LuAl3C3 [P63/mmc], on the lattice of ScAl3C3
functional: r2SCAN
mean NN distance: 2.051 Å
⟨d⟩ from the Lu site to its 6 NNs: 2.460 Å

Zr2CrB2 [P4/mbm], +3% biaxial strain in the (001) plane, other dimensions held
functional: PBE
remark: not the ground state
mean NN distance: 2.282 Å
minimum distance from Zr to its nearest neighbors: 2.556 Å
maximum first-shell bond length around zirconium: 2.892 Å

Hf<sub>4</sub>N<sub>3</sub> [#139], uniaxially strained by +1.5% along [001], zero transverse strain
functional: PBEsol
mean NN distance: 2.216 Å
minimum distance from Hf to its nearest neighbors: 2.178 Å
maximum first-shell bond length around hafnium: 2.292 Å

CaCd<sub>2</sub>As<sub>2</sub> [#164], lattice parameters set to CaCd<sub>2</sub>P<sub>2</sub> values
functional: PBEsol
mean NN distance: 2.691 Å
⟨d⟩ from the As site to its 7 NNs: 2.779 Å

Nb2Ta3 [I4/mmm], on the lattice of Nb2W3
functional: r2SCAN
mean NN distance: 2.780 Å
⟨d⟩ from the Ta site to its 8 NNs: 2.791 Å

HfPtSeSTe<sub>2</sub>, two-dimensional structure
functional: PBEsol
mean NN distance: 2.566 Å
thickness t measured between outermost atomic centres: 3.718 Å
a: 7.407 Å
unit cell dimension b: 12.42 Å
⟨d⟩ from the Pt site to its 6 NNs: 2.560 Å

SrTiO<sub>3</sub> [#194], (0001) biaxial strain, ε<sub>∥</sub> = +3.6%, ε<sub>⊥</sub> = 0
functional: PBE
mean NN distance: 2.140 Å
minimum distance from Sr to its nearest neighbors: 2.703 Å
maximum first-shell bond length around strontium: 2.935 Å

NbTiS4 [P-6m2], +2.25% shear strain between [11-20] and [1-100]
functional: r2SCAN+D3(BJ)
mean NN distance: 2.445 Å
minimum distance from Ti to its nearest neighbors: 2.425 Å
maximum first-shell bond length around titanium: 2.443 Å

Fe<sub>4</sub>CoNi<sub>3</sub> [#99], (100) biaxial strain, ε<sub>∥</sub> = +2.4%, ε<sub>⊥</sub> = 0
functional: PBEsol
mean NN distance: 2.437 Å
minimum distance from Fe to its nearest neighbors: 2.437 Å
maximum first-shell bond length around iron: 2.631 Å

ordered In<sub>0.4</sub>Al<sub>0.6</sub>P [#44], (100) biaxial strain, ε<sub>∥</sub> = +2%, ε<sub>⊥</sub> = 0
functional: PBEsol
mean NN distance: 2.430 Å
minimum distance from P to its nearest neighbors: 2.393 Å
maximum first-shell bond length around phosphorus: 2.583 Å

cinnabar-type HgO
functional: PBE+D3(BJ)
remark: doubtful
mean NN distance: 2.071 Å
minimum distance from O to its nearest neighbors: 2.071 Å
maximum first-shell bond length around oxygen: 2.071 Å

ordered RuGe<sub>0.75</sub>Sn<sub>0.25</sub> [#146], (0001) biaxial strain, ε<sub>∥</sub> = +2.4%, ε<sub>⊥</sub> = 0
functional: PBEsol
mean NN distance: 2.509 Å
minimum distance from Ge to its nearest neighbors: 2.492 Å
maximum first-shell bond length around germanium: 3.125 Å

Nb<sub>3</sub>Cr<sub>2</sub>N<sub>5</sub> [#12], (100) biaxial strain, ε<sub>∥</sub> = +3.6%, ε<sub>⊥</sub> = 0
functional: PBE
mean NN distance: 2.136 Å
minimum distance from N to its nearest neighbors: 2.076 Å
maximum first-shell bond length around nitrogen: 2.281 Å

Li<sub>4</sub>SrSe<sub>2</sub>Br<sub>2</sub> [#123], uniaxially strained by +1.5% along [110], zero transverse strain
functional: PBE
mean NN distance: 2.655 Å
minimum distance from Br to its nearest neighbors: 2.888 Å
maximum first-shell bond length around bromine: 3.269 Å

MnCdCl4, sheet
functional: PBEsol
mean NN distance: 2.536 Å
thickness t measured between outermost atomic centres: 2.845 Å
a: 3.719 Å
unit cell dimension b: 6.476 Å
⟨d⟩ from the Mn site to its 6 NNs: 2.523 Å

Y<sub>2</sub>Zr<sub>2</sub>O<sub>7</sub> pyrochlore, (001) biaxial strain, ε<sub>∥</sub> = -2.4%, ε<sub>⊥</sub> = 0
functional: r2SCAN
mean NN distance: 2.106 Å
minimum distance from O to its nearest neighbors: 2.057 Å
maximum first-shell bond length around oxygen: 2.236 Å

GeZnSSe [#187], lattice parameters set to SnZnSSe values
functional: rev-vdW-DF2
mean NN distance: 2.453 Å
⟨d⟩ from the Ge site to its 3 NNs: 2.566 Å

BaZrSn<sub>2</sub>O<sub>7</sub> [#74], lattice parameters set to BaZrGe<sub>2</sub>O<sub>7</sub> values
functional: PBEsol
mean NN distance: 2.027 Å
⟨d⟩ from the Sn site to its 6 NNs: 1.998 Å

ordered In<sub>0.75</sub>Ga<sub>0.25</sub>Te [#97], (110) biaxial strain, ε<sub>∥</sub> = +3%, ε<sub>⊥</sub> = 0
functional: r2SCAN
mean NN distance: 3.044 Å
minimum distance from Te to its nearest neighbors: 2.843 Å
maximum first-shell bond length around tellurium: 2.853 Å

orthorhombic MgSiN<sub>2</sub> [#33], under +2.4% shear between [001] and [010]
functional: PBEsol
mean NN distance: 1.827 Å
minimum distance from Mg to its nearest neighbors: 2.068 Å
maximum first-shell bond length around magnesium: 2.128 Å

Ti<sub>4</sub>Mo<sub>2</sub>BN [#164], lattice parameters set to Zr<sub>4</sub>Mo<sub>2</sub>BN values
functional: PBE
mean NN distance: 2.441 Å
⟨d⟩ from the Ti site to its 3 NNs: 2.249 Å

PtPdSi2 [Pmn21], -3% biaxial strain in the (001) plane, other dimensions held
functional: LDA
mean NN distance: 2.385 Å
minimum distance from Pd to its nearest neighbors: 2.382 Å
maximum first-shell bond length around palladium: 2.824 Å

ordered Ge<sub>0.5</sub>Si<sub>0.5</sub>O<sub>2</sub> [#216], lattice parameters set to ZrSiO<sub>4</sub> values
functional: PBEsol
mean NN distance: 1.742 Å
⟨d⟩ from the Ge site to its 4 NNs: 1.853 Å

PtMn [P4/mmm], +3% uniaxial strain along [001], other dimensions held
functional: PBEsol
remark: doubtful: the run may have ended in a false, metastable or unconverged electronic or spin state
mean NN distance: 2.717 Å
minimum distance from Mn to its nearest neighbors: 2.717 Å
maximum first-shell bond length around manganese: 2.742 Å

Cs<sub>2</sub>AuInBr<sub>6</sub> [#139], lattice parameters set to Cs<sub>2</sub>AgInBr<sub>6</sub> values
functional: PBE
mean NN distance: 2.886 Å
⟨d⟩ from the Au site to its 6 NNs: 2.824 Å

RuNiAl<sub>2</sub> [#123], under +4.5% shear between [100] and [001]
functional: PBE
mean NN distance: 2.518 Å
minimum distance from Al to its nearest neighbors: 2.513 Å
maximum first-shell bond length around aluminum: 3.003 Å

Ga<sub>6</sub>AsN<sub>5</sub> [#157], (0001) biaxial strain, ε<sub>∥</sub> = +1.6%, ε<sub>⊥</sub> = 0
functional: PBE
mean NN distance: 2.035 Å
minimum distance from N to its nearest neighbors: 1.977 Å
maximum first-shell bond length around nitrogen: 2.105 Å

ordered W₀.₅Mo₀.₅P₁.₅Sb₀.₅ [Cm, monoclinic], at the lattice parameters of WMoP₃As
functional: r2SCAN
mean NN distance: 2.329 Å
⟨d⟩ from the Sb site to its 4 NNs: 2.571 Å

BaSrF<sub>2</sub>Br<sub>2</sub> [#166], lattice parameters set to BaSrF<sub>2</sub>Cl<sub>2</sub> values
functional: PBEsol
mean NN distance: 2.790 Å
⟨d⟩ from the Br site to its 7 NNs: 3.148 Å

BaSn<sub>3</sub>O<sub>4</sub>, two-dimensional structure
functional: PBE
mean NN distance: 2.218 Å
thickness t measured between outermost atomic centres: 2.469 Å
a: 4.339 Å
unit cell dimension b: 7.338 Å
⟨d⟩ from the Ba site to its 4 NNs: 2.521 Å

LaAl<sub>4</sub> [#139], lattice parameters set to SrAl<sub>4</sub> values
functional: PBE
mean NN distance: 2.801 Å
⟨d⟩ from the La site to its 16 NNs: 3.502 Å

FeCoNi [#156], under +3.6% shear between [0001] and [1-100]
functional: PBE
mean NN distance: 2.495 Å
minimum distance from Ni to its nearest neighbors: 2.498 Å
maximum first-shell bond length around nickel: 2.534 Å